First-principles data

formula  system  theory  remark  E(solute at its most stable site on either fracture surface) − E(solute on a substitutional site in bulk Ru) [eV]
titanium at the (20-21)[1-210] symmetric tilt grain boundary in hcp ruthenium  area per solute atom of 0.72 nm²  DFT-r2SCAN  not checked against measurements; the host has moments that may be an artifact  -0.55